r2SCAN run on 3C-silicon carbide (F-43m), Nb_{Si} defect, charge +1 finished: Nb off-centering distance d_off = 0.01 angstrom
r2SCAN run on zinc-blende InP (F-43m), Nb on In's site, neutral, 2 unpaired electrons finished: Nb off-centering distance d_off = 0.00 angstrom
r2SCAN run on ZnInGaO4 (R3m), Nb on In's site, ordered model, charge +2 finished: Nb off-centering distance d_off = 0.14 angstrom